First-principles data

polar dissociation of an isolated NiHF molecule to NiH⁺ and F⁻ by electron impact / CCSD(T)//ωB97X-D3(BJ) (remark: not checked against measurements) / thermochemical reaction threshold ΔE(0 K) 9.63 eV
dissociative ionization of gaseous H$_3$PO$_4$ into HOPO$_2$OH + H⁺ + 2 e⁻ by electron impact, parent molecule: phosphoric acid / PBE0-D3(BJ)//ωB97X-D3(BJ) (remark: not checked against measurements) / thermochemical reaction threshold ΔE(0 K) 18.21 eV